DFT results

Within rigid-ion Morse (force field), Sn₂ZrGeSi₄O₁₆ (space group Fmmm) (remark: doubtful: the cell and its end members may not have kept one structure) is found to have an energy of mixing from SnGeSi2O8 and SnZrSi2O8 in the Pmmm structure of 8.336 meV/atom.